{"formula": "Zr2Hf3S9Te", "case": "2D form", "xc": "optB88-vdW", "remark": "doubtful", "ionization energy [eV]": 5.35}
{"formula": "(11-20) TlAsTe2 surface", "sg": "R3m", "case": "4.2 Å thin film", "xc": "HSE03", "ionization energy [eV]": 5.17}
{"formula": "AuSnInSe3", "sg": "Cmcm", "case": "(110) surface, 11.5 Å film", "xc": "r2SCAN+D3(BJ)-ATM", "ionization energy [eV]": 5.35}
{"formula": "(11-20) Zn2BeSe2Te surface", "sg": "P3m1", "case": "4.0 Å thin film", "xc": "DFT (PBEsol)", "ionization energy [eV]": 5.77}
{"formula": "(100) lithium ozonide surface", "sg": "Imm2", "case": "5.4 Å thin film", "xc": "r2SCAN meta-GGA", "ionization energy [eV]": 5.88}
{"formula": "(100) MgK2H3F surface", "sg": "Immm", "case": "9.9 Å thin film", "xc": "DFT (PBEsol)", "ionization energy [eV]": 4.12}
{"formula": "(100) Hg4MgSe5 surface", "sg": "I-4m2", "case": "4.3 Å thin film", "xc": "N12-SX", "ionization energy [eV]": 5.73}
{"formula": "(100) silver thioaluminate surface", "sg": "Pna21", "case": "9.9 Å thin film", "xc": "HSE06 hybrid DFT", "ionization energy [eV]": 6.65}
{"formula": "Cd2MgS3", "case": "(10-10)-oriented film, film thickness ~10 Å, {211}-oriented with respect to the parent cubic axes, Mn in place of the outermost Cd", "xc": "DFT (PBEsol)", "ionization energy [eV]": 4.99}
{"formula": "(010) Hf2N2O surface", "sg": "P21/m", "case": "3.4 Å thin film", "xc": "r2SCAN meta-GGA", "ionization energy [eV]": 5.07}
{"formula": "(10-10) BiCuCa surface", "sg": "P63mc", "case": "15.9 Å thin film", "xc": "BEEF-vdW", "ionization energy [eV]": 4.05}
{"formula": "(100) AlIn4As5 surface", "sg": "I-4", "case": "19.0 Å thin film", "xc": "r2SCAN+rVV10", "ionization energy [eV]": 4.91}
{"formula": "(100) InScYN3 surface", "sg": "P4/nmm", "case": "9.9 Å thin film", "xc": "DFT (PBEsol)", "ionization energy [eV]": 3.84}
{"formula": "Mg4ZnSe5", "sg": "R3m", "case": "(11-20) surface, 6.2 Å film", "xc": "r2SCAN meta-GGA", "ionization energy [eV]": 6.13}
{"formula": "RbNiBr3", "sg": "P63/mmc", "case": "(11-20) surface, 7.2 Å film", "xc": "HSE06 hybrid DFT", "remark": "not the ground state", "ionization energy [eV]": 6.79}
{"formula": "Sb6S2Se2Te5", "sg": "C2/m", "case": "sheet, 2 layers", "xc": "r2SCAN+D3(BJ)", "ionization energy [eV]": 5.08}
{"formula": "(100) Ba4SbBiO surface", "sg": "I4mm", "case": "5.2 Å thin film", "xc": "r2SCAN meta-GGA", "ionization energy [eV]": 2.27}
{"formula": "NaCdAs", "sg": "F-43m", "case": "(110) surface, 4.6 Å film", "xc": "DFT (PBEsol)", "ionization energy [eV]": 3.42}
{"formula": "Na3Sr3Sb2Bi", "case": "(10-10) film, about 14 Å thick (on the ordered crystal's own axes), with Ba for the outermost Sr", "xc": "vdW-DF3-opt1", "ionization energy [eV]": 2.68}
{"formula": "(0001) trilithium arsenide surface", "sg": "P63/mmc", "case": "7.8 Å thin film", "xc": "r2SCAN meta-GGA", "ionization energy [eV]": 3.08}
{"formula": "LiYbO2", "case": "(001) film, about 7 Å thick, with Fe for the outermost Yb", "xc": "HSE06 hybrid DFT", "ionization energy [eV]": 5.84}
{"formula": "(010) AgGeSiP3 surface", "sg": "Cm", "case": "7.5 Å thin film", "xc": "MS-B86bl", "ionization energy [eV]": 5.23}
{"formula": "(11-20) GaZnAsS surface", "sg": "R3m", "case": "13.7 Å thin film", "xc": "r2SCAN meta-GGA", "ionization energy [eV]": 5.54}
{"formula": "Mg2Cd3S4Se", "sg": "R3m", "case": "(11-20) surface, 6.2 Å film", "xc": "MS-PBEl", "ionization energy [eV]": 5.92}
{"formula": "In4P3Sb", "case": "(11-20) film, about 11 Å thick ({110} on the underlying cubic axes), with As for the outermost Sb", "xc": "HSE06 hybrid DFT", "ionization energy [eV]": 5.27}
{"formula": "(110) Bi2Ni2ZrMg surface", "sg": "I-42d", "case": "10.9 Å thin film", "xc": "HSE12s", "ionization energy [eV]": 3.98}
{"formula": "Ti2Hf3S4Se6", "sg": "Cm", "case": "2D form, 2 layers thick", "xc": "mBEEF", "ionization energy [eV]": 6.07}
{"formula": "(100) Zn2MgS2Se surface", "sg": "Imm2", "case": "9.7 Å thin film", "xc": "r2SCAN+D3(BJ)", "ionization energy [eV]": 6.14}
{"formula": "(010) AuTe2Cl surface", "sg": "Cm", "case": "4.0 Å thin film", "xc": "HSE06 hybrid DFT", "ionization energy [eV]": 6.15}
{"formula": "(010) RuSeTe surface", "sg": "P21/c", "case": "12.3 Å thin film", "xc": "HSE06 hybrid DFT", "ionization energy [eV]": 5.12}
{"formula": "SrSiAs2", "sg": "I-42d", "case": "(110) surface, 12.6 Å film", "xc": "MS2", "ionization energy [eV]": 4.21}
{"formula": "thorium nitride iodide", "sg": "P4/nmm", "case": "2D form, 2 layers thick", "xc": "rVV10", "ionization energy [eV]": 6.05}